First-principles data

We ran LDA on AuAg₂PdIn (#160) and found that its density of states within about 0.2 eV of the Fermi energy is 0.321 states/eV per atom.

We ran r²SCAN on TaHfCN (#160) and found that its density of states within about 0.2 eV of the Fermi energy is 0.280 states/eV per atom and its mean Fermi velocity ⟨v_F⟩ is 8.064 10⁵ m/s.

We ran PBEsol on NbMo (Cmm2) (-1.5% biaxial strain in the (001) plane) and found that its density of states within about 0.2 eV of the Fermi energy is 0.618 states/eV per atom, its strain energy is 8.398 meV/atom and its mean in-plane stress σ_∥ (positive = tensile) is -5.475 GPa.

When a 2D slab of HfSnS₂Te₂ (+1.5% uniaxial strain in its plane, at right angles to a shortest lattice vector) is calculated with PBE, the density of states within about 0.2 eV of the Fermi energy is 0.252 states/eV per atom.

When AgIn (#187) (+2.25% uniaxial strain along [11-20], other dimensions held) is calculated with RPBE, the density of states within about 0.2 eV of the Fermi energy is 0.326 states/eV per atom, the mean Fermi velocity ⟨v_F⟩ is 11.05 10⁵ m/s, the strain energy is 2.276 meV/atom and the tension-positive uniaxial stress is 1.255 GPa.

When Fe₃Pb (#225) is calculated with r²SCAN, the density of states within about 0.2 eV of the Fermi energy is 0.908 states/eV per atom, the mean Fermi velocity ⟨v_F⟩ is 3.125 10⁵ m/s, the spin polarisation near the Fermi level is -64.38 % and the maximum local spin moment is 2.804 μ_B.

When TiOCl (Pmmn) (+3% biaxial strain in the (001) plane) is calculated with r2SCAN+D3(BJ), the density of states within about 0.2 eV of the Fermi energy is 0.528 states/eV per atom.

We ran PW91 on IrNi2Si6 (P-3m1) and found that its density of states within about 0.2 eV of the Fermi energy is 0.280 states/eV per atom.

When Ga (Cmce) (-2.4% uniaxial strain along [010]) is calculated with PW91, the density of states within about 0.2 eV of the Fermi energy is 0.230 states/eV per atom.

We ran LAK on PtGe₂ (platinum digermanide) (#58) (+1.5% shear strain between [010] and [100]) and found that its density of states within about 0.2 eV of the Fermi energy is 0.342 states/eV per atom.

When Sn₃Se₂Te₄ (#156) is calculated with r2SCAN+rVV10, the density of states within about 0.2 eV of the Fermi energy is 0.471 states/eV per atom.

When HfTiN2 (P-6m2) is calculated with optB88-vdW, the density of states within about 0.2 eV of the Fermi energy is 0.278 states/eV per atom.

When HfZr2Ti2N5 (I4/mmm) (-1.2% biaxial strain in the (110) plane) is calculated with revPBE, the density of states within about 0.2 eV of the Fermi energy is 0.402 states/eV per atom.

When fluorite-type nickel disilicide is calculated with PBEsol, the density of states within about 0.2 eV of the Fermi energy is 0.298 states/eV per atom and the mean Fermi velocity ⟨v_F⟩ is 6.615 10⁵ m/s.

When CuAu-type NaBi is calculated with r²SCAN, the density of states within about 0.2 eV of the Fermi energy is 0.320 states/eV per atom and the mean Fermi velocity ⟨v_F⟩ is 12.43 10⁵ m/s.

When TaPbS₃Te (#156) (at 0.5 GPa) is calculated with PBE+D3(BJ), the density of states within about 0.2 eV of the Fermi energy is 0.495 states/eV per atom.